When the gas-phase dissociative ionization e⁻ + CuF(vtms) → Cu(vtms)⁺ (rearranged) + F + 2 e⁻ (vtms: vinyltrimethylsilane) is calculated with PBE0-D3(BJ)//ωB97X-D3(BJ) (remark: not checked against measurements), the thermochemical threshold Eth(0 K) is 11.00 eV.